First-principles data

* α-cristobalite SiO2(101) with 4.9 single silanols per nm², reaction O-SiH2(NHtBu)* + H2O → O-SiH2(OH)* + tBuNH2 (co-reactant's ligand exchange; following O-H* + SiH2(NHtBu)2 → O-SiH2(NHtBu)* + tBuNH2; the grafted Si is bonded to one O of the surface), 1.63 nm² cell: r2SCAN+rVV10 (remark: this method missed its lab check on barriers; the saddle covers only part of the step) surface reaction barrier from the adsorbed reactant, E_act 0.52 eV, energy of the transition state above the separated reactants -0.25 eV, ΔE‡_rev (adsorbed products) 0.99 eV, E_a,overall incl. desorption (largest energy increase from any state to a later one) 0.89 eV
* fluorine-passivated Si(100)-2×1 surface with one fluorine atom on each dimer atom, etch step (*O)(*Si)(*SiF)SiF + HF(g) → (*Si)(*SiF)SiF2···*OH (HF adding across the Si-O back bond; O inserted in one of its back bonds), in-plane cell area of 1.18 nm²: RPBE//r2SCAN+rVV10 (remark: r2SCAN+rVV10 missed its lab check on barriers) E(TS) − E(adsorbed reactants) 1.13 eV, ΔE_TS vs. isolated reactants 1.12 eV, E_a,rev 0.45 eV
* F-terminated Si0.5Ge0.5(100)-(2×1) surface with one F per dimer atom, etch step (*Si)2GeF2 → the surface without it + GeF2(g) (GeF2 leaving; once the site has reacted with 1 F2), bonded neighbors of one Ge in the initial state: F (1.72 Å), F (1.77 Å), Si (2.39 Å), Si (2.40 Å), lateral cell area 1.22 nm²: r2SCAN+rVV10 (remark: this method missed its lab check on barriers; one random arrangement of the alloy) kinetic barrier 2.00 eV, reverse activation energy from an intermediate 1.56 eV, E_a,overall (largest rise from any state to a later one, incl. desorption) 2.54 eV
* a-Si3N4 with coverages of 4.3 nm⁻² for F and 4.3 nm⁻² for NH, etch step (*N)SiF3 + HCl(g) → *NH + SiClF3(g) (HCl breaking the last Si-N back bond; once the site has reacted with 2 HF), Si center with bond distances of 1.57, 1.57 and 1.58 Å to F and 1.68 Å to N before reaction, 1.68 Å bond cleaved, 1.16 nm² simulation cell: r2SCAN+rVV10 (remark: this method missed its lab check on barriers; its edge-sharing tetrahedra may be unusually reactive; one patch of a glass that a learned potential made; one site of one small amorphous model; the reference surface relaxed to a lower form; the surface is metastable, as it has a lower form) E(TS) − E(adsorbed reactants) 0.95 eV, ΔE_TS vs. isolated reactants 0.60 eV, ΔE‡_rev (adsorbed products → TS) 0.82 eV
* bare Ru(0001) surface, reaction BuCHCH2 → C6H11* + H* (by C-H scission; BuCHCH2 = 1-hexene), supercell area of 1.01 nm²: RPBE//r2SCAN+rVV10 (remark: r2SCAN+rVV10 missed its lab check on barriers) E_TS − E_IS, with the adsorbed state as initial state (IS) 0.28 eV, saddle-point energy relative to the isolated reactants 0.23 eV